Computed values

crystal & space group & theory & result \\
\hline
Ni8Si & I4/mmm & PBEsol & density of states within about 0.4 eV of the Fermi level 1.359 states/eV per atom; spin polarisation near the Fermi level -27.25 %; largest spin moment on one atom 0.312 μB \\
CaAu2 & Imma & HSEsol & density of states within about 0.4 eV of the Fermi level 0.277 states/eV per atom \\